Simulation summary

Crystal & Space group & Method & Remark & Result & measured \\
\hline
albite (AlNaSi$_3$O$_8$) & - & r2SCAN & - & dE_g/dP 72.8 meV/GPa; calculated band gap volume deformation potential -4.16 eV; calculated logarithmic volume derivative of the minimum direct bandgap -3.94 eV; K 57.1 GPa & bulk modulus = 57.6 GPa (low albite, single crystal, 298 K, isothermal, single-crystal X-ray diffraction) \\
lithium hydrogen selenite & P2$_1$2$_1$2$_1$, orthorhombic & r2SCAN & - & dE_g/dP 23.0 meV/GPa; calculated band gap volume deformation potential -0.53 eV; calculated logarithmic volume derivative of the minimum direct bandgap -1.05 eV; K 22.8 GPa & - \\
RbGeBr3 & Pna21 & r²SCAN+rVV10 & - & dE_g/dP -441 meV/GPa; calculated band gap volume deformation potential 5.90 eV; calculated logarithmic volume derivative of the minimum direct bandgap 5.90 eV; K 13.4 GPa & - \\
barium gallate & Ama2, orthorhombic & r2SCAN & - & dE_g/dP 24.4 meV/GPa; calculated band gap volume deformation potential -1.97 eV; calculated logarithmic volume derivative of the minimum direct bandgap -1.97 eV; K 80.8 GPa & - \\
TbCu(SO4)(OH)3 & Pnma & r2SCAN & 4f levels left out; 4f moments left out & dE_g/dP 8.3 meV/GPa; calculated band gap volume deformation potential -0.71 eV; calculated logarithmic volume derivative of the minimum direct bandgap -2.07 eV; volume scaling exponent of the magnetic moment -0.01; K 85.0 GPa & - \\
PtNi$_2$F$_8$ & C2/m, monoclinic & r²SCAN+U & - & dE_g/dP 4.8 meV/GPa; calculated band gap volume deformation potential -0.41 eV; calculated logarithmic volume derivative of the minimum direct bandgap -0.41 eV; volume scaling exponent of the magnetic moment 0.01; K 84.9 GPa & - \\
silver tungsten sulfide & P$\bar{4}$2m, tetragonal & r²SCAN+rVV10 & - & dE_g/dP -55.3 meV/GPa; calculated band gap volume deformation potential 0.98 eV; calculated logarithmic volume derivative of the minimum direct bandgap 0.60 eV; K 17.7 GPa & - \\
CuYSrTeSe$_2$ & Cmcm, orthorhombic & r²SCAN+rVV10 & - & dE_g/dP -1.5 meV/GPa; calculated band gap volume deformation potential 0.07 eV; calculated logarithmic volume derivative of the minimum direct bandgap -0.32 eV; K 43.4 GPa & - \\
Ca$_2$Sr$_3$P$_3$ & P6$_3$/mcm, hexagonal & r²SCAN+rVV10 & - & dE_g/dP 49.0 meV/GPa; calculated band gap volume deformation potential -2.14 eV; calculated logarithmic volume derivative of the minimum direct bandgap -0.06 eV; volume scaling exponent of the magnetic moment 0.02; K 43.6 GPa & - \\
Sr$_2$P$_6$O$_{17}$ & P2$_1$, monoclinic & r2SCAN & - & dE_g/dP 58.1 meV/GPa; calculated band gap volume deformation potential -1.79 eV; calculated logarithmic volume derivative of the minimum direct bandgap -1.68 eV; K 30.7 GPa & - \\
Ni$_5$Ca$_6$O$_{15}$ & P2$_1$, monoclinic & r²SCAN+U & - & dE_g/dP -2.8 meV/GPa; calculated band gap volume deformation potential 0.32 eV; calculated logarithmic volume derivative of the minimum direct bandgap 0.35 eV; volume scaling exponent of the magnetic moment 0.79; K 114 GPa & - \\
niobium tetrachloride & C2/m, monoclinic & r²SCAN+rVV10 & - & dE_g/dP -39.2 meV/GPa; calculated band gap volume deformation potential 0.65 eV; calculated logarithmic volume derivative of the minimum direct bandgap 0.46 eV; K 16.6 GPa & - \\
ordered Hf$_{0.5}$Zr$_{0.5}$Se$_2$ & C2/m, monoclinic & r²SCAN+rVV10 & - & dE_g/dP -122 meV/GPa; calculated band gap volume deformation potential 3.27 eV; calculated logarithmic volume derivative of the minimum direct bandgap 1.88 eV; K 26.9 GPa & - \\
PbCl2-type ThS2 & Pnma & r2SCAN & - & dE_g/dP -52.6 meV/GPa; calculated band gap volume deformation potential 5.02 eV; calculated logarithmic volume derivative of the minimum direct bandgap 5.02 eV; K 95.5 GPa & bulk modulus = 195 GPa \\
Ca$_3$TeS$_2$ & P$\bar{3}$m1, trigonal & r²SCAN+rVV10 & - & dE_g/dP -60.0 meV/GPa; calculated band gap volume deformation potential 3.27 eV; calculated logarithmic volume derivative of the minimum direct bandgap 2.06 eV; K 54.4 GPa & - \\
Ta$_9$O$_{25}$As & I$\bar{4}$, tetragonal & r2SCAN & - & dE_g/dP 21.3 meV/GPa; calculated band gap volume deformation potential -4.03 eV; calculated logarithmic volume derivative of the minimum direct bandgap -2.99 eV; K 190 GPa & - \\
Fr$_2$AsOF$_5$ & I4mm, tetragonal & r2SCAN & - & dE_g/dP 5.6 meV/GPa; calculated band gap volume deformation potential -0.10 eV; calculated logarithmic volume derivative of the minimum direct bandgap -0.43 eV; K 17.7 GPa & - \\
C$_9$H$_9$N$_3$O$_6$RbS$_2$V & P$\bar{1}$, triclinic & r²SCAN+rVV10 & - & dE_g/dP -70.5 meV/GPa; calculated band gap volume deformation potential 1.15 eV; calculated logarithmic volume derivative of the minimum direct bandgap 1.05 eV; K 16.3 GPa & - \\
BaEr4Si5O17 & P21/m & r2SCAN & 4f levels left out & dE_g/dP 43.3 meV/GPa; calculated band gap volume deformation potential -5.35 eV; calculated logarithmic volume derivative of the minimum direct bandgap -5.05 eV; K 124 GPa & - \\
RuAuF$_6$ & R$\bar{3}$, rhombohedral & r2SCAN & - & dE_g/dP -59.2 meV/GPa; calculated band gap volume deformation potential 1.21 eV; calculated logarithmic volume derivative of the minimum direct bandgap 1.20 eV; volume scaling exponent of the magnetic moment 0.02; K 20.4 GPa & - \\
Sr2CuCrO3S & P4/nmm & r2SCAN & - & dE_g/dP 0.0 meV/GPa; calculated band gap volume deformation potential 0.00 eV; volume scaling exponent of the magnetic moment 0.16; K 101 GPa & - \\
C12H14N4NiO6 & P-1 & r²SCAN+rVV10 & - & dE_g/dP -77.6 meV/GPa; calculated band gap volume deformation potential 1.13 eV; calculated logarithmic volume derivative of the minimum direct bandgap 0.88 eV; volume scaling exponent of the magnetic moment -0.01; K 14.6 GPa & - \\
CdK$_4$P$_2$ & R$\bar{3}$m, rhombohedral & r²SCAN+rVV10 & - & dE_g/dP 106 meV/GPa; calculated band gap volume deformation potential -1.98 eV; calculated logarithmic volume derivative of the minimum direct bandgap -2.28 eV; K 18.6 GPa & - \\
BeGeAsP & Cc, monoclinic & r2SCAN & - & dE_g/dP -18.4 meV/GPa; calculated band gap volume deformation potential 1.54 eV; calculated logarithmic volume derivative of the minimum direct bandgap 1.95 eV; K 83.7 GPa & - \\